Simulation summary

PBE0-D3(BJ)/SMD//B3LYP-D4 run on H3PO4-mediated Si–N bond hydrolysis in Si(NH2)3–N(CH3)SiH3 (SiCN cluster model) in water, associative attack at 1 molar etchant, with 3 more water molecules included explicitly (remark: this method missed its lab check) finished: Gibbs energy of the eighth intermediate relative to the separated reactants (adduct, 25 °C) = -44.5 kJ/mol, ΔG_PC relative to isolated reactants (T = 25 °C) = -100.2 kJ/mol